Calculated properties

1. α-ZrSi in Pnma, +0.75% biaxial strain in the (010) plane: PET-OMAD-S (machine-learned potential) strain energy 1.521 meV atom⁻¹, direction-averaged in-plane stress σip (positive for tension) 1.828 GPa
2. TaMoCuAl5 in No. 123, -2% biaxial strain parallel to (001): SevenNet-0 (machine-learned potential) strain energy 8.050 meV atom⁻¹, direction-averaged in-plane stress σip (positive for tension) -4.454 GPa